Simulation summary

* B3-type Ga$_{0.75}$Sc$_{0.25}$N with Lu at 16.7% cation-site occupancy, 0 GPa, Ga$_{28}$Sc$_{12}$Lu$_{8}$N$_{48}$ quasirandom supercell, single configuration: r2SCAN+rVV10 crystal volume per cation-sublattice site 25.67 Å^3
* B-substituted Al$_{0.67}$Sc$_{0.33}$N in the layered hexagonal phase, kept flat, with B at 16.7% cation-site occupancy, in-plane cell vectors of the wurtzite phase's (0001) plane scaled by +1% biaxial strain, one special quasi-random Al$_{24}$Sc$_{16}$B$_{8}$N$_{48}$ cell: r2SCAN+rVV10 crystal volume per cation-sublattice site 21.45 Å^3, c/a lattice parameter ratio 1.443, mean of the two in-plane normal stresses (positive in tension) -4.7 GPa
* wurtzite AlN with Zr on 6.25% of the cation sites and compensating vacancies on 2.08% of the cation sites, (0001) film at -1% biaxial strain, one quasi-random Al44Zr3N48 cell: r2SCAN+rVV10 crystal volume per cation-sublattice site 21.00 Å^3, c/a lattice parameter ratio 1.601, average internal cell parameter u, in units of c 0.3843, mean of the two in-plane normal stresses (positive in tension) -4.5 GPa
* polar Pca2₁ Hf$_{0.5}$Zr$_{0.5}$O$_{2}$ containing Sr on 6.25% of cation sites together with compensating O-site vacancies on 3.12% of O sites, (111) film, biaxial strain ε = 0%, one quasi-random cation arrangement in a Hf$_{15}$Zr$_{15}$Sr$_{2}$O$_{62}$ cell: r2SCAN+rVV10 crystal volume per cation-sublattice site 34.01 Å^3, mean polar off-site displacement of the anion sublattice from fluorite 0.277 angstrom, mean of the two in-plane normal stresses (positive in tension) 0.0 GPa
* polar orthorhombic (Pca21) ZrO$_{2}$ with Si on 6.25% of the cation sites, in-plane lattice fixed to the polar phase's (001) plane at 0% biaxial strain, most stable orientation of this phase, one Zr$_{30}$Si$_{2}$O$_{64}$ special quasirandom structure: r2SCAN+rVV10 crystal volume per cation-sublattice site 33.84 Å^3, mean of the two in-plane normal stresses (positive in tension) -0.5 GPa
* polar Pca2₁ Hf$_{0.5}$Zr$_{0.5}$O$_{2}$ containing Ni on 9.38% of cation sites together with compensating O-site vacancies on 4.69% of O sites, zero stress, one Zr$_{15}$Hf$_{14}$Ni$_{3}$O$_{61}$ SQS supercell, coherent switching path through the t-phase: r2SCAN+rVV10 V$_{TS}$ per cation 33.19 Å^3, computed VBM–CBM gap (at the transition state) 1.4 eV
* Sc-doped wurtzite AlN with Sc on 50% of cation sites, (0001) film, biaxial strain ε = +1%, one Al$_{24}$Sc$_{24}$N$_{48}$ quasirandom cell, lowest-lying unconstrained +P to −P path found, 48 f.u.: r2SCAN+rVV10 V$_{TS}$ per cation 23.37 Å^3, c/a (TS) 1.351, computed VBM–CBM gap (at the transition state) 1.8 eV
* B-doped wurtzite AlN with B on 12.5% of cation sites, zero external stress, single Al$_{42}$B$_{6}$N$_{48}$ SQS cell, concerted ferroelectric switching via layered hexagonal geometry: r2SCAN+rVV10 V$_{TS}$ per cation 18.99 Å^3, c/a (TS) 1.397, computed VBM–CBM gap (at the transition state) 3.7 eV